Calculated properties

With r2SCAN ΔSCF on r2SCAN+rVV10 geometries, we obtain for a surface O atom (bonded to 2 Hf, and to Si of the adsorbate; 0.3 Å above the adsorbate-free surface's top heavy atom) beside reacted Si2Cl6 (split into Cl4Si2 (on O) and 2 × Cl (on Hf)) on clean (001) face of HfO$_{2}$ in the monoclinic phase (adsorption density 0.95 nm⁻²) (remark: its lab check passed, but had no case like this; the surface is metastable, as it has a lower form; other products may be lower) a core-level O 1s binding energy (from the vacuum level of the adsorbate-free surface, calibrated to one measured line) of 536.69 eV, a core-level O 1s binding-energy shift (relative to the substrate's own line) of 0.64 eV, an initial-state part of the O 1s shift (relative to the substrate's own line) of 0.21 eV and a final-state (screening) part of the O 1s shift (relative to the substrate's own line) of 0.43 eV. Calculations on a surface O atom (bonded to Si, and to Mo of the adsorbate; level with the adsorbate-free surface's top heavy atom) beside the adsorbed product of the step O-H* + O-MoCl4* → (O)2MoCl3* + HCl (earlier: MoCl5 binds at O-H and loses Cl as HCl) on amorphous SiO2 with 4.1 OH per nm² (coverage 0.69 per nm²) with PBEsol ΔSCF on r2SCAN+rVV10 geometries (remark: its lab check passed, but had no case like this; one small patch, and a learned potential made the glass; the surface is metastable, as it has a lower form; the product may have lower forms) yield a core-level O 1s binding energy (from the vacuum level of the adsorbate-free surface, calibrated to one measured line) of 538.72 eV and a core-level O 1s binding-energy shift (relative to the substrate's own line) of 0.56 eV.